DFT results

* amorphous Si3N4 with 4.3 F and 4.3 NH per nm², reaction N-H* + Ru(EtCp)2 → N-Ru(EtCp)* + EtCpH (Ru(EtCp)2 = bis(ethylcyclopentadienyl)ruthenium), 1.16 nm² cell, gas at 10 Pa: transition-state theory on ωB97M-V//r²SCAN+rVV10 (remark: not checked against measurements; its edge-sharing tetrahedra may be unusually reactive; one patch of a glass that a learned potential made; the slab has a lower form) E$_{a}$,des of the gaseous product at 250 °C (Arrhenius) 1.59 eV, log10 of the first-order rate constant for desorption of the gaseous product in s⁻¹ at 250 °C 4.2
* bare (110) face of tungsten, reaction C2H5S* + H2 → C2H6S + H* at a full inhibitor layer of diethyl sulfide (bound by Et2S → C2H5S* + C2H5*; 2.7 per nm²), 1.48 nm² cell: rev-vdW-DF2//r²SCAN+rVV10 (remark: r2SCAN+rVV10 missed its lab check on layers' densities and losses; the reference surface relaxed to a lower form) reaction energy between isolated reactants and isolated products 1.72 eV
* hydroxylated monoclinic ZrO2(-111), with 4.5 bridging OH per nm², tetrakis(dimethylamido)zirconium adsorbed on a full inhibitor layer of acetic acid (bound by AcOH + OH* → C2H3O2* + H2O; 4.5 per nm²), 1.33 nm² cell: r²SCAN+rVV10 nearest-neighbour distance from the molecule's H to surface Zr 2.74 Å, z(Zr, precursor) − z(top heavy atom, undisturbed layer) 2.3 Å, total Bader charge of the adsorbed molecule 0.03 e
* methylated amorphous SiO$_{2}$ with 2.8 Si-CH$_{3}$/nm² and 1.4 OH/nm² (model of SiOCH), reaction Co(CO)3(NO) → Co(CO)2(NO)* + CO at a full inhibitor layer of (dimethylamino)trimethylsilane (bound by SiMe3(NMe2) + H* → SiC3H9* + C2H7N; 0.7 per nm²), 1.45 nm² cell, gas at 10 Pa: transition-state theory on rev-vdW-DF2//r²SCAN+rVV10 (remark: not checked against measurements; from a constrained structure, not a true saddle; one patch of a glass that a learned potential made; the slab may have a lower form; with estimated vibrations) log10 of the net rate per site in s⁻¹ at 150 °C, ignoring competing reactions -12.8, log10 of the net rate per site in s⁻¹ at 250 °C, ignoring competing reactions -10.2, log10 of the net rate per site in s⁻¹ at 350 °C, ignoring competing reactions -8.5
* amorphous HfO2 with 6.7 OH per nm², (cyclopentadienyl)tris(dimethylamido)hafnium adsorbed on a full inhibitor layer of benzotriazole (bound by benzotriazole + OH* → C6H4N3* + H2O; 4.2 per nm²), 1.19 nm² cell, gas at 10 Pa: transition-state theory on r²SCAN+rVV10 (remark: not checked against measurements; one patch of a glass that a learned potential made; with estimated vibrations) log10 of the equilibrium site occupancy (fraction of sites) by the intact molecule at 250 °C, neglecting reactions -7.0
* a-Al$_{2}$O$_{3}$ slab with 7.2 surface OH per nm², reaction [C6H5N]H* + MoO2(acac)2 → [C6H5N]MoO2(acac)* + Hacac (MoO2(acac)2 = bis(acetylacetonato)dioxomolybdenum) at a full inhibitor layer of aniline (bound by aniline + OH* → C6H6N* + H2O; 4.5 per nm²), 1.11 nm² cell, gas at 10 Pa: transition-state theory on optB88-vdW//r²SCAN+rVV10 (remark: not checked against measurements; crowded by its periodic images; from a constrained structure, not a true saddle; one patch of a glass that a learned potential made; the slab has a lower form; with estimated vibrations) Arrhenius activation energy of the surface reaction starting from the adsorbed state at 250 °C 4.70 eV, log k (base 10, k in s⁻¹) for the surface reaction from the adsorbed state at 250 °C -35.2
* bare (110) face of molybdenum, reaction [C4H9S]* + ZnEt2 → Et* + [C4H9S]ZnEt* (ZnEt2 = diethylzinc) at a full inhibitor layer of butanethiol (bound by BuSH → C4H9S* + ½ H2; 5.9 per nm²), less one molecule per cell,, 1.54 nm² cell, gas at 10 Pa: transition-state theory on rev-vdW-DF2//r²SCAN+rVV10 (remark: not checked against measurements; from a constrained structure, not a true saddle; the top may be a constrained point on the way into the layer; with estimated vibrations) log k (base 10, k in s⁻¹) for the surface reaction from the adsorbed state at 250 °C 8.2
* w-CoO(0001) with a bridging OH density of 5.7 × 10¹⁴ cm⁻² (Co native oxide model), reaction Ru(PhEt)(Et-chd) → C16H21Ru* + H* (by C-H scission, and then H2O leaves to the gas, taking the surface's OH with it; Ru(PhEt)(Et-chd) = (1-ethyl-1,4-cyclohexadiene)(ethylbenzene)ruthenium), 1.40 nm² cell, gas at 10 Pa: transition-state theory on HSE06-D3(BJ)//r²SCAN+rVV10 (remark: r2SCAN+rVV10 missed its lab check on sticking probabilities; a lower path may exist; an upper limit; crowded by its periodic images; with estimated vibrations) log10 of the net rate per site in s⁻¹ at 150 °C, ignoring competing reactions -8.1, log10 of the net rate per site in s⁻¹ at 250 °C, ignoring competing reactions -6.3, log10 of the net rate per site in s⁻¹ at 350 °C, ignoring competing reactions -5.0, log10 of the net rate per site in s⁻¹ at 450 °C, ignoring competing reactions -4.1
* pristine (100) surface of TiN, reaction Ru(tmm)(CO)3 → Ru(tmm)(CO)2* + CO* (Ru(tmm)(CO)3 = tricarbonyl(trimethylenemethane)ruthenium) at a full inhibitor layer of methanesulfonic acid (bound by MeSO3H → CH3SO3* + ½ H2; 5.6 per nm²), 1.78 nm² cell, gas at 10 Pa: transition-state theory on r²SCAN+rVV10 (remark: not checked against measurements; a surface atom is drawn up, over an unknown barrier; from a constrained structure, not a true saddle; its electronic state is in doubt; with estimated vibrations) log₁₀ of the Arrhenius prefactor for the surface reaction starting from the adsorbed state, in s⁻¹, at 250 °C 11.3, log k (base 10, k in s⁻¹) for the surface reaction from the adsorbed state at 250 °C -45.7
* bare Cu(100), reaction [C6H6N]* + MoCl5 → Cl* + [C6H6N]MoCl4* at a full inhibitor layer of aniline (bound by aniline → C6H6N* + ½ H2; 3.9 per nm²), 1.01 nm² cell: r²SCAN+rVV10 (remark: not checked against measurements) reaction energy to the adsorbed products, relative to the separated reactants -2.14 eV
* disordered RuO$_{2}$ adlayer on Ru(0001) with surface OH coverage of 3.8 per nm² (model of native RuOx on Ru), reaction [C4H9S]* + MoCl5 → Cl* + [C4H9S]MoCl4 at a full inhibitor layer of butanethiol (bound by BuSH + OH* → C4H9S* + H2O; 3.8 per nm²), less one molecule per cell,, 1.57 nm² cell: optB88-vdW//r²SCAN+rVV10 (remark: not checked against measurements; from a constrained structure, not a true saddle; its electronic state is in doubt; one patch of a glass that a learned potential made; the reference layer relaxed to a lower form) transition-state level, with the zero of energy at the separated reactants -1.04 eV
* Si(100)(2×1) saturated with one NH$_{2}$/H pair per dimer (all NH$_{2}$ on one side of the row), tricarbonyl(2,3-dimethylbutadiene)ruthenium adsorbed, 1.18 nm² cell, gas at 10 Pa: transition-state theory on r²SCAN+rVV10 (remark: not checked against measurements) log10 of the equilibrium site occupancy (fraction of sites) by the intact molecule at 250 °C, neglecting reactions -8.8
* Cu$_{2}$O(100) with 5.6 bridging OH per nm² (a model of copper's native oxide), carrying the product of O-H* + MoOF$_{4}$ → O-MoOF$_{3}$* + HF, reaction MoOF3* + H2 → MoHOF2* + HF, 1.43 nm² cell: r²SCAN+rVV10 (remark: the precursor's own reaction is doubtful) Bader charge of the reacting Mo atom at the transition state 2.49 e, Bader charge of the reacting F atom at the transition state -0.76 e
* bare (0001) face of cobalt, reaction [C5H14NSi]* + CoCp(CO)2 → C5H5* + [C5H14NSi]Co(CO)2* (CoCp(CO)2 = dicarbonyl(cyclopentadienyl)cobalt) at a full inhibitor layer of (dimethylamino)trimethylsilane (bound by SiMe3(NMe2) → SiC5H14N* + ½ H2; 2.0 per nm²), 1.47 nm² cell: r²SCAN+rVV10 (remark: not checked against measurements; from a constrained structure, not a true saddle) transition-state level, with the zero of energy at the separated reactants 0.98 eV, reaction barrier from the adsorbed state 2.74 eV
* native oxide of tungsten, modeled as amorphous WO$_{3}$ with 4.1 OH per nm², reaction O-H* + MoCl5 → O-MoCl4* + HCl at a full inhibitor layer of acetic acid (bound by AcOH + OH* → C2H3O2* + H2O; 3.4 per nm²), 1.46 nm² cell, gas at 10 Pa: transition-state theory on HSE06-D3(BJ)//r²SCAN+rVV10 (remark: not checked against measurements; a product has no bond to the surface, and might desorb; a surface atom is drawn up, over an unknown barrier; an unconfirmed saddle; its electronic state is in doubt; may be too low, as electrons probably enter the slab's coarsely sampled conduction band; one patch of a glass that a learned potential made; with estimated vibrations) log10 of the net rate per site in s⁻¹ at 250 °C, ignoring competing reactions -8.8, log10 of the net rate per site in s⁻¹ at 400 °C, ignoring competing reactions -6.9, log10 of the net rate per site in s⁻¹ at 550 °C, ignoring competing reactions -5.7
* bare (0001) face of ruthenium, reaction Ru(acac)3 → C15H20O6Ru* + H* (by C-H scission; Ru(acac)3 = tris(acetylacetonato)ruthenium) at a full inhibitor layer of butanethiol (bound by BuSH → C4H9S* + ½ H2; 5.7 per nm²), less one molecule per cell,, 1.57 nm² cell: r²SCAN+rVV10 (remark: not checked against measurements) transition-state level, with the zero of energy at the separated reactants 0.86 eV, reaction barrier from the adsorbed state 1.77 eV, TS energy on the inhibited surface relative to that on the uninhibited surface, each at its best site 4.49 eV
* OH-terminated a-MoO$_{3}$ (4.1 OH/nm²) as a model for molybdenum native oxide, reaction Hf(MeCp)2Me2 → Hf(MeCp)2Me* + Me* (Hf(MeCp)2Me2 = dimethylbis(methylcyclopentadienyl)hafnium), 1.46 nm² cell, gas at 10 Pa: transition-state theory on HSE06-D3(BJ)//r²SCAN+rVV10 (remark: r2SCAN+rVV10 missed its lab check on sticking probabilities; an upper limit; from a constrained structure, not a true saddle; one patch of a glass that a learned potential made; with estimated vibrations) log k (base 10, k in s⁻¹) for the surface reaction from the adsorbed state at 250 °C 2.9
* bare (111) face of platinum, HfCl4 adsorbed on a full inhibitor layer of aniline (bound by aniline → aniline*; 1.8 per nm²), 1.67 nm² cell, gas at 10 Pa: transition-state theory on optB88-vdW//r²SCAN+rVV10 (remark: not checked against measurements; it binds more strongly between the inhibitors; rates may be too high at low temperature; with estimated vibrations) log10 of the equilibrium site occupancy (fraction of sites) by the intact molecule at 250 °C, neglecting reactions -1.2
* Si(110)–H (1 H per top Si) versus amorphous SiO$_{2}$ with 4.1 OH per square nanometre, initial uptake of tricarbonyl(trimethylenemethane)ruthenium with no inhibitor, precursor at 10 Pa: transition-state theory on HSE06-D3(BJ)//r²SCAN+rVV10 (no better than guessing on published processes) (remark: r2SCAN+rVV10 missed its lab check on sticking probabilities; first steps on ideal surfaces, not a film's selectivity; one patch of a glass that a learned potential made; the limits are for a further step that takes 1 s or no time; the reference surface relaxed to a lower form; the slab has a lower form; this approach missed its lab check on selectivity) lower-bound estimate of lg[R(H-terminated Si(110))/R(SiO$_{2}$)], T = 250 °C -10.6, lower-bound estimate of lg[R(H-terminated Si(110))/R(SiO$_{2}$)], T = 350 °C -8.6, upper limit of log10 of the uptake rate on H-terminated Si(110) over that on SiO$_{2}$ at 250 °C -6.5, upper limit of log10 of the uptake rate on H-terminated Si(110) over that on SiO$_{2}$ at 350 °C -3.1
* clean c-TaN(100), distorted, reaction [C4H12NSi]* + Hf(NMe2)4 → NMe2* + [C4H12NSi]Hf(NMe2)3* (Hf(NMe2)4 = tetrakis(dimethylamido)hafnium) at a full inhibitor layer of bis(dimethylamino)dimethylsilane (bound by SiMe2(NMe2)2 → SiC4H12N* + C2H6N*; 1.3 per nm²), 1.54 nm² cell: rev-vdW-DF2//r²SCAN+rVV10 (remark: not checked against measurements; from a constrained structure, not a true saddle; its electronic state is in doubt; the ideal slab's distortion is peculiar to this cell) transition-state level, with the zero of energy at the separated reactants 2.68 eV, reaction barrier from the adsorbed state 3.41 eV
* 4H-SiC(0001) with 1 ML of H (one atop each surface Si), tricarbonyl(2,3-dimethylbutadiene)ruthenium adsorbed, 0.98 nm² cell: transition-state theory on ωB97M-V//r²SCAN+rVV10 (remark: not checked against measurements; on the hexagonally stacked one of this polytype's two terraces) base-10 logarithm of the rate constant for desorption of the intact molecule in s⁻¹ at 150 °C 12.4